Q: What does HSE06 hybrid DFT give for a zinc–niobium defect pair (Zn_Sn–Nb_Sn) in tetragonal rutile SnO2 (charge +1, spin 1, about C1 symmetry, nucleus: O with 2 Sn at 2.20 to 2.21 Å and 1 Zn at 2.22 Å, 2.88 Å from the atom with the most spin)?
A: The net p spin on the atom (in its PAW sphere) is 0.736 electrons.

Q: What does r2SCAN meta-GGA give for an In atom (bonded to 5 O; to 6 O without the defect; 2.43 Å from the defect) at an O vacancy holding one H (charge -1; as H on metal; the missing O was bonded to 2 In, 1 Ga and 1 Zn; nearest metals Ga at 1.9 Å, Zn at 2.1 Å, In at 2.2 Å, In at 2.4 Å and In at 3.6 Å) in amorphous indium gallium zinc oxide with an atomic ratio of In:Ga:Zn = 3:2:1 (remark: not checked against measurements; a learned potential made the glass; it may ionize in a larger cell; metals trap two of the electrons, and in HSE06 such forms are almost never as stable as charge +1; without the cell's charged background, about 0.2 eV higher per unit of positive charge; with the core hole its sign may differ)?
A: The initial-state In 1s binding-energy shift (relative to its element's mean in the defect-free film) is -0.25 eV and the initial-state In 1s binding-energy shift (relative to the same atom without the defect) is 0.13 eV.

Q: What does r2SCAN ΔSCF on r2SCAN+rVV10 geometries give for a surface O atom (bonded to 4 Ga; 1.6 Å below the adsorbate-free surface's top heavy atom) beside reacted AlMe3 (split into C2H6Al (on Ga and O) and CH3 (on Ga)) on clean (010) surface of β-Ga2O3 (adsorption density 0.73 nm⁻²) (remark: its lab check passed, but had no case like this; the surface is metastable, as it has a lower form; other products may be lower)?
A: The core-level O 1s binding energy (from the vacuum level of the adsorbate-free surface, calibrated to one measured line) is 536.85 eV, the core-level O 1s binding-energy shift (relative to the substrate's own line) is 0.51 eV, the initial-state part of the O 1s shift (relative to the substrate's own line) is 0.83 eV and the final-state (screening) part of the O 1s shift (relative to the substrate's own line) is -0.32 eV.

Q: What does HSE06 ΔSCF on r2SCAN+rVV10 geometries give for a Cl atom (in Cl3W; bonded to W) of reacted WCl5 (split into Cl3W (on Si) and 2 × Cl (on Si)) on bare Si(100), with buckled dimers (p(2×2)) (coverage 0.85 per nm²) (remark: not checked against measurements; other products may be lower; less sure, as electrons probably drifted into a level that the hole pulls down)?
A: The core-level Cl 2p3/2 binding-energy shift (relative to Cl bonded to H in gaseous HCl) is -3.48 eV.